* zinc-blende gallium arsenide, B–Mg complex (B_Ga–Mg_Ga), charge -1, Cs symmetry, atom: the defect's B, with 4 As as neighbours: DFT (r2SCAN) single-atom (Einstein) wavenumber (stiffest axis, with all other atoms held) 512 cm-1, single-atom (Einstein) wavenumber (middle axis, with all other atoms held) 475 cm-1, single-atom (Einstein) wavenumber (softest axis, with all other atoms held) 456 cm-1
* clean monoclinic ZrO2(-111) surface, surface Zr atom (bonded to 5 O, and to O of the adsorbate; 1.1 Å below the adsorbate-free surface's top heavy atom) beside intact adsorbed EtCOOH, adsorbate coverage of 0.75 per nm²: HSE06 ΔSCF on r2SCAN+rVV10 geometries (remark: its lab check passed, but had no case like this; its calibration, in a metal, may not carry over; at best metastable, as a reacted form is lower; a bond of the surface opens; less sure for a transition metal in a compound) core-level Zr 3d5/2 binding energy (from the vacuum level of the adsorbate-free surface, calibrated to one measured line) 186.66 eV
* Si0.5Ge0.5(100), with OH on each dimer's Si and H on its Ge, on alternate sides of the row, band of the O-H stretch of OH bonded to Si (3 modes per cell) at the reacting site before the step O-H* + HfCl4 → O-HfCl3* + HCl, 1.2 nm² cell: DFT (PBEsol) (remark: one random arrangement of the alloy) harmonic wavenumber (intensity-weighted mean) 3692 cm-1
* theta-TaN(0001) terminated by Ta, ordered monolayer of the phosphonic acid C8H19O3P (R-PO(OH)2 → RPO3H* + ½ H2, R = octyl), Γ = 4.48 molecules nm⁻², 1/cell: r2SCAN+rVV10 on rev-vdW-DF2 geometries (remark: this kind of calculation missed its lab check; such changes were mostly too negative) change in work function on coating -3.60 eV